Calculated properties

| Crystal | Space group | Method | Remark | Calculated E_g (direct) [eV] |
|---|---|---|---|---|
| monoclinic SrVN2 | P21/c, #14 | DFT (PBEsol) | doubtful: the gap is so narrow that the bands may be crossed or inverted | 0.167 |